Computed values

Task: estimate the DFT (r2SCAN) result for an arsenic interstitial in ordered ZnSe$_{0.25}$S$_{0.75}$ in P$\bar{4}$3m (ordered alloy) (remark: the guest may have taken a host atom's site).
Answer: closest arsenic–sulfur distance, charge state +3 2.33 Å